single Cs atom on unsupported 1H-phase MoSe2 monolayer with one substitutional O at an upper-face Se site | rev-vdW-DF2 on r2SCAN+rVV10 geometries (remark: not checked against measurements) | barrier to pass through the sheet from where it lands (from above): 9.92 eV | barrier to pass through the sheet from where it lands (from below): 9.31 eV